| Crystal | Space group | Case | Functional | Remark | Result | observed |
|---|---|---|---|---|---|---|
| hexagonal Ba₂CuZn(101̄0) surface | P6₃/mmc | 3.9 Å thick | HSE | doubtful: the k-mesh, or the interpolation on it, may be too coarse | density of states within about 0.2 eV of the Fermi level 1.105 states/eV per atom | - |
| HfTi5Si4 | P4/m | - | LDA | - | density of states within about 0.4 eV of the Fermi level 0.765 states/eV per atom | - |
| tetragonal LaRu₂Ga₂ | I4/mmm | Au substitutional on Ru, substitution level 1/10 | GGA-PBEsol | - | substitution energy -1.12 eV | - |
| LaNi2Al3 | P6/mmm | - | LDA | - | density of states within about 0.4 eV of the Fermi level 0.641 states/eV per atom | - |
| monoclinic NaGaAs | C2/m | - | HSE | - | calculated band gap 0.64 eV | - |
| rhombohedral Au₂Sn₃ | R3̄c | - | GGA-PBEsol | - | formation energy -0.14 eV per atom | - |
| rhombohedral Hf₄InTe₈ | R3̄m | neutral Hf-site vacancy (site 1 of 2), 26-atom supercell, elemental reference states | PET-OMat-S (machine-learned potential) | - | formation energy 2.31 eV | - |
| Te4O9 | R-3 | - | r²SCAN+rVV10 | doubtful: two programs disagree under rev-vdW-DF2 | lattice constant c 14.43 Å | a = 9.32, c = 14.486 Å (single crystal, X-ray diffraction) |